DFT results

cubic Hf-Cu-Ga compound Hf2CuGa (space group Fm-3m, No. 225) by PET-MAD-S 1.6 (machine-learned potential) → lowest Γ-point phonon frequency excluding acoustic modes (imaginary reported as negative) 112.6 cm⁻¹
Nb2MoAu (space group Fm-3m) by LDA → atomic volume 17 Å^3/atom
triclinic BaCaGe4Se10 (space group P1, No. 1) by SevenNet-l3i5 (machine-learned potential) → E_f -0.7 eV atom⁻¹
tetragonal TaCrN (tantalum chromium nitride) (space group P4/nmm, No. 129), on the lattice of ZrCrN by HSE06 → calculated bandgap energy 0.0 eV